1. RuCp2 on bare Ni(100), coverage 1.04 × 10¹⁴ cm⁻², molecular state: r2SCAN+rVV10 (remark: partly dissociated, with a bond stretched by over 18%) d_min(Ru_ads-Ni_surf) 2.50 angstrom, d_min(C_ads-Ni_surf) 1.97 angstrom, largest Ru-C bond length change upon adsorption 2.593 angstrom, largest change in carbon-carbon bond length on adsorption 0.044 angstrom, largest C-H bond length change upon adsorption 0.043 angstrom